First-principles data

- cubic CrFe4Rh [F-43m, cubic], neutral iron vacancy, supercell size: 24 atoms, reference: pure elements: DFT-PBEsol (remark: doubtful) energy of formation 1.57 eV
- orthorhombic Ca2MgCoS4 [Pmm2, orthorhombic]: DFT-r2SCAN total magnetic moment per atom 0.29 Bohr magnetons per atom
- HfRhAs [Pnma]: DFT-PBEsol near-Fermi-level density of states (DOS, window half-width ≈ 0.4 eV) 0.261 states/eV per atom
- orthorhombic Rh2Si(010) [Pnma, orthorhombic], 7.8-Å-thick slab: DFT-HSE06 (remark: doubtful: it includes the strain energy of another functional's geometry) surface energy 2.21 J/m^2
- tetragonal TaPd2(001) [I4/mmm, tetragonal], 12.5-Å-thick slab: optB88-vdW electron work function 5.20 eV
- trigonal U2PN2(10-11) [P-3m1, trigonal], 11.6-Å-thick slab: PBEsol+SOC (remark: doubtful) electron work function 2.39 eV
- rhombohedral Pd3Te4 [R-3m, rhombohedral]: DFT-r2SCAN lattice parameter a 4.042 Å, cell length c 35.50 Å, mass density 8.227 g/cm^3, mean NN distance 2.661 Å, minimum nearest-neighbour distance 2.628 Å
- orthorhombic Ba5SSe4 [Immm, orthorhombic]: DFT (LDA) (remark: doubtful) me* 0.40 mₑ
- monoclinic HfTi2VO8 [Cm, monoclinic]: r2SCANh (remark: doubtful) calculated width of the largest electronic gap close to EF 1.981 eV
- tetragonal Fe4Ni5(100) [I4/mmm, tetragonal], 11.3-Å-thick slab: DFT-HSE06 near-Fermi-level density of states (DOS, window half-width ≈ 0.2 eV) 0.186 states/eV per atom, spin polarisation in the vicinity of the Fermi level 3.26 %, largest local magnetic moment (spin contribution) 3.340 μB
- rhombohedral MnNi3Te3Se [R3m, rhombohedral]: DFT-PBEsol ΔHf -0.20 eV atom⁻¹
- rhombohedral GeSi5 [R3, rhombohedral], neutral germanium vacancy (site 2 of 2), periodic cell with 48 atoms: DFT-HSE06 (remark: doubtful) total spin moment ms of the cell 0.250 μB, largest local magnetic moment (spin contribution) 0.025 μB
- In6P4SbAs [C222]: DFT-PBEsol longitudinal sound velocity vl (polycrystalline) 4.332 km/s, aggregate shear-wave velocity VS 2.330 km/s, elastic Debye temperature θD 257.4 K
- Co4ZnGa3 [P4/mmm], (110) surface, 8.0 Å film: DFT-HSE06 (remark: doubtful: it includes the strain energy of another functional's geometry) surface energy 0.43 J/m^2
- orthorhombic TaIr2(010) [Cmmm, orthorhombic], 18.0-Å-thick slab: DFT-PBEsol surface energy 3.35 J/m^2
- NbVMo8Si6 [C2], neutral Si vacancy (next to 8 Mo, 1 Nb and 1 V), 32-atom cell, from the pure elements: PET-OMat-S (machine-learned potential) energy of formation 3.44 eV
- CaNbB4, slab model of the (11-20) surface, around 8 angstroms thick, outermost calcium swapped out for magnesium: HISS near-Fermi-level density of states (DOS, window half-width ≈ 0.2 eV) 0.276 states/eV per atom
- trigonal CdZn2Se3 [P3m1, trigonal]: DFT-r2SCAN atomic volume 24.7 Å³/atom
- Mg2MoInO6 [R3], Ca substituting for Mg (site 1 of 2), 1 in 8: MVS calculated width of the largest electronic gap close to EF 2.522 eV, calculated occupied-unoccupied gap 0.000 eV
- tetragonal Ca3AgIn2 [P4/mmm, tetragonal]: DFT-HSE06 (remark: doubtful) near-Fermi-level density of states (DOS, window half-width ≈ 0.2 eV) 0.412 states/eV per atom
- monoclinic CaTi2WO8(110) [C2/m, monoclinic], 14.1-Å-thick slab: DFT (LDA) CBM depth below vacuum 5.83 eV
- orthorhombic AcBr2I [Cmcm, orthorhombic]: DFT-PBEsol mh* (harmonic average over directions) 0.712 mₑ, isotropic shear modulus μ (Hill approximation) 16.31 GPa, E_Hill 42.00 GPa, Voigt-Reuss-Hill Poisson ratio ν_VRH 0.288, longitudinal sound velocity vl (polycrystalline) 2.907 km/s
- rhombohedral RbAu3Si [R3m, rhombohedral]: DFT-HSE06 calculated energy gap 0.29 eV
- rhombohedral AlBiS2(11-20) [R-3m, rhombohedral], 7.0-Å-thick slab: HISS CBM depth below vacuum 4.35 eV
- tetragonal TiPd6In [P4/mmm, tetragonal], niobium incorporated on the titanium sublattice, substituted fraction x = 1/4: DFT-r2SCAN near-Fermi-level density of states (DOS, window half-width ≈ 0.4 eV) 0.359 states/eV per atom
- monoclinic SnI2 [C2/m, monoclinic], selenium incorporated on the iodine sublattice (site 2 of 3), substituted fraction x = 1/18: rVV10 calculated width of the largest electronic gap close to EF 1.314 eV, calculated occupied-unoccupied gap 0.000 eV [measured: undoped SnI2 (C2/m): band gap 2.4 eV]
- Hf2ZrTiSe8 [P2/m], sheet, 2 layers: HISS+SOC calculated minimum vertical band gap 0.948 eV
- half-Heusler VRuSb(110) [F-43m, cubic], 12.7-Å-thick slab: DFT-PBEsol electron work function 4.36 eV
- orthorhombic Ba2CdAsBi [Cmc2_1, orthorhombic]: HISS calculated energy gap 0.60 eV
- trigonal Pb5CdSe3Te3 [P3m1, trigonal], sulfur incorporated on the tellurium sublattice (site 3 of 3), substituted fraction x = 1/12: DFT-HSE06 (remark: doubtful: it includes the strain energy of another functional's geometry) substitution energy E_sub -0.05 eV
- monoclinic Hg3Se2Te [Cc, monoclinic], arsenic incorporated on the tellurium sublattice, substituted fraction x = 1/6: DFT-HSE06 calculated occupied-unoccupied gap 0.000 eV
- ZnAg [Fd-3m]: DFT-HSE06 calculated energy gap 0.00 eV [measured: ZnAg (phase not stated): band gap 0 eV (metallic, no gap)]